Computed values

1. C5FeO5 [C2/c, #15]: rVV10 enthalpy of formation -0.83 eV/atom
2. Ni2Cu [P-3m1, #164], +1.5% biaxial strain in the (0001) plane: PBEsol lattice parameter a 2.502 Å, cell parameter along the c axis 6.015 Å, density 9.213 g/cm3, ⟨dNN⟩ 2.452 Å, shortest Ni–neighbor distance in the first coordination shell 2.433 Å, d_max from Ni to its first coordination shell 2.502 Å
3. CrAg3Te4 [Imm2, #44]: PET-OMat-S (machine-learned potential) Voigt–Reuss–Hill shear modulus 4.29 GPa, E_VRH 11.75 GPa, Γ-point frequency of the computational cell's topmost phonon branch 259.6 cm^-1, ΔE vs. P-43m order 43.72 meV/atom, Poisson's ratio (Voigt–Reuss–Hill average) 0.370, polycrystalline longitudinal sound velocity 1.867 km/s
4. Lu2NbVO8 [C2, #5], at 4.5 GPa: CAM-B3LYP computed energy band gap 7.29 eV
5. TiNi6Si [P4/mmm]: rMS-RPBEl electronic density of states near the Fermi level (within about 0.2 eV) 0.463 states/eV per atom
6. Ga2Te5 [I4/m, #87], +3% uniaxial strain along [100], other dimensions held: MS-PBEl (remark: doubtful) hole effective mass (harmonic mean over directions) 0.419 m₀
7. V2MoO8 [Cmm2, #35]: evGW0@PBEsol computed min. direct gap 2.904 eV
8. TiNbRh6In4 [Cmmm]: PBEsol (remark: without LO-TO splitting) ω_max(Γ) 299 cm^-1
9. MnCoB2 [Pmc21, #26], at 8 GPa: PBEsol+DMFT largest paramagnetic-state d-shell local moment at long times 0.812 μB, largest instantaneous d-shell magnetic moment 2.042 μB, mass enhancement m*/m 1.734
10. Ca6W2N6O [R-3], at 6 GPa: r2SCAN hole effective mass (harmonic mean over directions) 0.917 m₀, median ħω of optical transitions 5.591 eV
11. Ba2Cu2Cr2TeS5 [Pm, #6]: PET-OMat-S (machine-learned potential) Voigt–Reuss–Hill shear modulus 29.73 GPa, E_VRH 75.80 GPa, Poisson's ratio (Voigt–Reuss–Hill average) 0.275, polycrystalline longitudinal sound velocity 4.408 km/s, polycrystalline transverse sound velocity 2.456 km/s, Debye characteristic temperature from elastic data 289.3 K
12. RbPbRhF6 [F-43m], at 4 GPa: PBEsol (remark: doubtful) hole effective mass (harmonic mean over directions) 4.677 m₀